Relaxed structures from a DFT study of the gas-phase protolysis Hf(CH3O)4 + HCOOH → Hf(CH3O)3(HCOO) + CH3OH

They can include metastable forms and fragments. Learned potentials proposed many of the starting structures.

A free molecule (4 C, 10 H, 1 Hf and 5 O atoms, singlet), relaxed in ωB97X-D3(BJ):
20
pbc="F F F"
Hf -0.317 0.13 -0.328
C 1.602 2.214 1.362
H 2.683 2.074 1.185
H 1.315 3.209 0.978
H 1.428 2.202 2.453
O 0.866 1.209 0.736
C 1.903 -1.837 -1.757
H 1.932 -1.863 -2.86
H 1.765 -2.87 -1.393
H 2.878 -1.467 -1.394
O 0.863 -1.015 -1.319
C -1.882 -1.448 2.101
H -1.459 -1.014 3.024
H -1.629 -2.522 2.075
H -2.981 -1.356 2.146
O -1.386 -0.796 0.971
O -1.116 1.968 -1.298
C -1.922 1.3 -2.022
H -2.586 1.833 -2.73
O -1.959 0.049 -1.931

The products' complex (5 C, 14 H, 1 Hf and 6 O atoms, singlet), relaxed in ωB97X-D3(BJ):
26
pbc="F F F"
Hf -0.295 -0.127 -0.025
C 0.633 2.476 -1.891
H -0.12 3.061 -1.347
H 0.75 2.88 -2.908
H 1.585 2.521 -1.343
O 0.141 1.132 -1.949
C 1.405 1.857 1.947
H 2.502 1.966 1.868
H 0.961 2.87 1.945
H 1.181 1.392 2.925
O 0.908 1.091 0.896
C 1.256 -2.594 -1.24
H 2.358 -2.682 -1.208
H 0.845 -3.174 -0.393
H 0.905 -3.066 -2.175
O 0.867 -1.248 -1.187
C -1.213 -2.275 2.321
H -2.268 -2.563 2.164
H -1.118 -1.851 3.336
H -0.598 -3.191 2.273
O -0.804 -1.356 1.358
O -2.015 1.346 -0.009
C -2.7 0.596 -0.767
H -3.72 0.91 -1.066
O -2.234 -0.497 -1.181
H 0.789 0.526 -2.345

The products' complex (5 C, 14 H, 1 Hf and 6 O atoms, singlet), relaxed in ωB97X-D3(BJ):
26
pbc="F F F"
Hf 0.271 -0.18 -0.016
C 0.601 -1.533 -3.029
H -0.185 -1.301 -3.774
H 0.632 -2.631 -2.904
H 1.57 -1.208 -3.449
O 0.347 -0.902 -1.817
C -2.308 0.81 -1.876
H -3.319 0.399 -1.723
H -1.763 0.188 -2.596
H -2.383 1.84 -2.258
O -1.583 0.796 -0.647
C 2.839 1.527 0.862
H 3.218 2.399 0.301
H 3.705 0.901 1.143
H 2.361 1.892 1.789
O 1.937 0.799 0.08
C 0.287 -2.378 2.319
H 1.292 -2.79 2.52
H -0.44 -3.206 2.39
H 0.052 -1.64 3.107
O 0.239 -1.794 1.049
O -0.387 0.914 1.762
C -1.348 1.672 2.112
H -1.318 2.044 3.158
O -2.297 2.02 1.387
H -2.017 1.362 0.113
